First-principles data

gas-phase reaction TiF3(OH) → TiF3 + OH
functional: CCSD(T)//PBE0-D3(BJ)
remark: not checked against measurements
bond strength as the dissociation enthalpy at T = 298 K: 446.0 kJ/mol

gas-phase reaction TiH3 → TiH2 + H
functional: CCSD(T)//PBE0-D3(BJ)
remark: not checked against measurements
bond strength as the dissociation enthalpy at T = 298 K: 261.8 kJ/mol

gas-phase reaction Ga(thd)3 → Ga(thd)2 + thd, thd: 2,2,6,6-tetramethyl-3,5-heptanedionato
functional: ωB97M-V//PBE0-D3(BJ)
remark: not checked against measurements
bond strength as the dissociation enthalpy at T = 298 K: 445.3 kJ/mol
ΔrG (298 K, 1 bar): 373 kJ/mol
ΔrG (500 K, 1 bar): 321 kJ/mol
ΔrG (700 K, 1 bar): 270 kJ/mol

the gas-phase reaction AsMe2(iBu) → AsMe2 + iBu
functional: PBE0-D3(BJ)
bond strength as the dissociation enthalpy at T = 298 K: 255.2 kJ/mol
entropy of reaction, ΔS_rxn (T = 298 K, P = 1 bar): 191 J/(mol K)

the gas-phase reaction BMe2F → BMe2 + F
functional: PBE0-D3(BJ)
remark: not checked against measurements
bond strength as the dissociation enthalpy at T = 298 K: 689.0 kJ/mol
entropy of reaction, ΔS_rxn (T = 298 K, P = 1 bar): 145 J/(mol K)

gas-phase reaction Li(guan) → Li + guan, guan: N,N'-diisopropyl-2-dimethylamidoguanidinato
functional: ωB97M-V//PBE0-D3(BJ)
remark: not checked against measurements
bond strength as the dissociation enthalpy at T = 298 K: 367.7 kJ/mol
ΔrG (298 K, 1 bar): 328 kJ/mol
ΔrG (500 K, 1 bar): 301 kJ/mol
ΔrG (700 K, 1 bar): 274 kJ/mol

the gas-phase reaction SeH(NCO) → SeH + NCO
functional: CCSD(T)//PBE0-D3(BJ)
remark: not checked against measurements
bond strength as the dissociation enthalpy at T = 298 K: 239.3 kJ/mol

gas-phase reaction GaBr3(SMe2) → GaBr3 + Me2S
functional: ωB97M(2)//PBE0-D3(BJ)
remark: this method missed its lab check
bond strength as the dissociation enthalpy at T = 298 K: 107.5 kJ/mol

gas-phase reaction SrH2 → SrH + H
functional: CCSD(T)//PBE0-D3(BJ)
remark: not checked against measurements
bond strength as the dissociation enthalpy at T = 298 K: 236.1 kJ/mol

gas-phase reaction NbF4(OH) → NbF4 + OH
functional: ωB97M-V//PBE0-D3(BJ)
remark: not checked against measurements
bond strength as the dissociation enthalpy at T = 298 K: 412.3 kJ/mol
ΔrG (298 K, 1 bar): 367 kJ/mol
ΔrG (500 K, 1 bar): 335 kJ/mol
ΔrG (700 K, 1 bar): 304 kJ/mol

gas-phase reaction Rh(MeCp)(C4H6) → Rh(C4H6) + MeCp, C4H6: butadiene
functional: ωB97M(2)//PBE0-D3(BJ)
remark: not checked against measurements; far from the other functionals
bond strength as the dissociation enthalpy at T = 298 K: 472.8 kJ/mol

the gas-phase reaction Si(NMe2)4 → Si(NMe2)3 + NMe2
functional: ωB97M-V//PBE0-D3(BJ)
remark: not checked against measurements
bond strength as the dissociation enthalpy at T = 298 K: 422.7 kJ/mol
ΔrG (298 K, 1 bar): 355 kJ/mol
ΔrG (500 K, 1 bar): 309 kJ/mol
ΔrG (700 K, 1 bar): 265 kJ/mol

gas-phase reaction SiCl2(OiPr)2 → SiCl2(OiPr) + OiPr
functional: CCSD(T)//PBE0-D3(BJ)
remark: not checked against measurements
bond strength as the dissociation enthalpy at T = 298 K: 517.1 kJ/mol

gas-phase reaction TaCl2(NMe2)3 → TaCl2(NMe2)2 + NMe2
functional: CCSD(T)//PBE0-D3(BJ)
remark: not checked against measurements
bond strength as the dissociation enthalpy at T = 298 K: 297.1 kJ/mol

gas-phase reaction GeF4(NH3) → GeF4 + NH3
functional: CCSD(T)//PBE0-D3(BJ)
remark: not checked against measurements
bond strength as the dissociation enthalpy at T = 298 K: 65.4 kJ/mol

gas-phase reaction SnCl3(OSiH3) → SnCl2(OSiH3) + Cl
functional: r2SCAN-D4//PBE0-D3(BJ)
bond strength as the dissociation enthalpy at T = 298 K: 344.2 kJ/mol